First-principles data

When gaseous Bi(NMe2) (name: (dimethylamido)bismuth) is calculated with ωB97X-D3(BJ) (remark: a ground state's spin is unsure), the distance between Bi and N is 2.106 Å.